When Li on Ga's site next to O on N's site in wurtzite GaN in P63mc (charge +1, spin 1, about C1 symmetry, nucleus: Ga with 4 N at 1.93 to 1.95 Å, 1.95 Å from the atom with the most spin, the 3rd highest in isotropic coupling's size of 3 such) is calculated with HSE, the ⁶⁹Ga nuclear quadrupole coupling eQV_zz/h is 13.6 MHz, the ηQ is 0.06, the N↑ − N↓ in the atom's Voronoi cell is -0.004 electrons, the net s-electron spin within the atom's projector augmented-wave sphere is -0.006 electrons, the atomic p spin population ρp (PAW sphere) is -0.009 electrons and the atomic d spin population ρd (PAW sphere) is 0.010 electrons.
When Cl on O's site next to N on O's site in beta-Ga2O3 in C2/m (charge +1, spin 1/2, on the O site with 3 Ga at a mean 1.91 Å and the O site with 3 Ga at a mean 1.87 Å, about C1 symmetry, nucleus: Ga with 4 O at 1.82 to 1.88 Å, 3.4 Å from the atom with the most spin) is calculated with DD-PBE0 on HSE06 geometries, the ⁶⁹Ga nuclear quadrupole coupling eQV_zz/h is 18.2 MHz and the N↑ − N↓ in the atom's Voronoi cell is -0.001 electrons.
We ran r²SCAN on HSE06 geometries on aluminum replacing indium neighboring gallium replacing indium in cubic In₂O₃ (charge +1, spin 1/2, on the In site with 6 O at a mean 2.18 Å and the In site with 6 O at a mean 2.19 Å, about C1 symmetry, nucleus: Ga with 5 O at 1.91 to 2.06 Å, part of the defect, 2.71 Å from the atom with the most spin) (remark: the sign means little, as η is near 1) and found that its ⁶⁹Ga nuclear quadrupole coupling eQV_zz/h is -15.1 MHz.
When gallium replacing aluminum neighboring hafnium replacing aluminum in AlN (charge 0, spin 1/2, about C1 symmetry, nucleus: Ga with 4 N at 1.93 to 1.95 Å, part of the defect, 3.14 Å from the atom with the most spin) is calculated with DD-PBE0 on HSE06 geometries, the ⁶⁹Ga nuclear quadrupole coupling eQV_zz/h is 6.41 MHz and the N↑ − N↓ in the atom's Voronoi cell is 0.009 electrons.